We ran r²SCAN on Mn4InGaC2 (P-6m2) and found that its free-carrier plasma energy without interband screening is 2.36 eV, its lowest of the three principal unscreened plasma energies is 1.58 eV, its lowest plasmon energy is 12.57 eV, its solar absorptance of an opaque sample is 46 %, its daylight transmission at 10 nm thickness is 19 % and its hyperbolic bandwidth is 0.00 eV.
We ran r²SCAN+U on VMnSbO6 (Pbcn) and found that its K_0 is 151 GPa.
We ran r²SCAN+U shifted to the HSE06 gap on V3O4F2 (P-1) and found that its long-wavelength index of refraction is 2.38, its high-frequency dielectric constant is 5.66, its refractive index n (λ = 589 nm) is 2.98, its zero-frequency electronic birefringence Δn(0) is 0.315, its refractive-index anisotropy at 589 nm is 0.622 and its energy at which direct absorption first reaches 1 per micrometre is 1.85 eV.
When Sr2Pt3Ga4Sn (P-4m2) is calculated with r²SCAN, the d_NN(Pt–Ga) is 2.50 angstrom, the d_NN(Ga–Sn) is 2.71 angstrom and the d_NN(Sr–Ga) is 3.31 angstrom.
We ran r²SCAN+rVV10 on La4SbAs2Se (P2/m) and found that its elastic stiffness constant C46 is 20.8 GPa.
We ran r²SCAN on Al6VNb (P4/mmm) and found that its interband contribution to ε_2 at 0.5 eV is 14, its interband contribution to ε_2 at 0.75 eV is 15, its interband contribution to ε_2 at 1 eV is 14, its interband contribution to ε_2 at 1.25 eV is 14, its interband contribution to ε_2 at 1.5 eV is 19 and its interband contribution to ε_2 at 2 eV is 25.
When Pt9TaHf2 (P4/mmm) is calculated with r²SCAN, the perceptual lightness L* is 78, the CIE a* is 3, the CIE b* is -4 and the metric chroma C*_ab is 5.
We ran r²SCAN on Zn2Sc6CN (Fm-3m) and found that its free-carrier plasma energy without interband screening is 1.78 eV, its lowest plasmon energy is 13.71 eV, its solar absorptance of an opaque sample is 56 %, its daylight transmission at 10 nm thickness is 21 % and its average interband contribution to Im(ε) in the 800–2500 nm range is 14.
When Tl2CdGeTe4 (I-42m) is calculated with r²SCAN+rVV10, the in-plane (ab) electron effective mass is 0.24 mₑ and the m_e* along c is 0.23 mₑ.
We ran r²SCAN on InPt4Sc3 (R-3m) and found that its ρλ figure of merit along the worst transport axis is 12.5 ×10⁻¹⁶ Ω m².
When Zr2Sc3 (R-3m) is calculated with r²SCAN, the net magnetic moment μ is 0.00 μ_B/atom.
We ran r²SCAN on TiRhCa2O6 (P21/c) and found that its mean atoms-in-molecules (AIM) charge on Ca is 1.61 e, its mean atoms-in-molecules (AIM) charge on Rh is 1.64 e, its mean atoms-in-molecules (AIM) charge on Ti is 2.31 e and its mean atoms-in-molecules (AIM) charge on O is -1.19 e.